First-principles data

When a cluster of 2 Ir atoms on the bare IrO2(110) surface (lowest form found, unreacted with the surface) is calculated with PBEsol (remark: the same calculation in r2SCAN+rVV10 missed its lab check; may include a change of the surface itself; the thin slab distorts), the energy per atom to break the cluster up completely into isolated adatoms on the surface is 1.16 eV and the reaction energy for cluster(N) → cluster(N−1) + isolated adatom, all adsorbed is 2.33 eV.
We ran ωB97M-V/SMD//B3LYP-D4 on the first intermediate in the aqueous oxidation of the Ge-Si bond of GeH2(SiH3)-SiH3 (a cluster model of SiGe) by H2O2 with NH3 (3 further explicit waters, etchant at 1 mol/L, its parts already together, multistep oxidation; at this point: with the bond whole) and found that its Wiberg bond index of the Ge–Si bond to the leaving group is 0.90, its IAO charge on the central Ge atom is -0.01 e and its leaving-silicon IAO charge is 0.58 e.